DFT results

With PET-OMat-S (machine-learned potential), we obtain for orthorhombic Ni₂CuAl (Pmm2) a lowest zone-centre optic mode frequency (negative when imaginary) of 136.4 cm-1.